DFT results

[r²SCAN] titanium disilicide (TiSi2) (Fddd, orthorhombic), Cl_i diffusion, resting state: Cl_Si + kicked-out Si, values at the highest TS for 3D diffusion, Cl coordination: 4 Si + 4 Ti, off-lattice host Si: closest Cl-Si contact = 2.41 Å, closest Cl-Ti contact = 2.49 Å, Cl offset from the closest perfect-lattice Si position (a vacancy) = 1.49 Å, jump length λ of the chlorine atom = 1.75 Å